Formula, Space group, Theory, Calculated bandgap energy [eV]
Pb4SSe4Sn, R3m, revTPSS, 0.2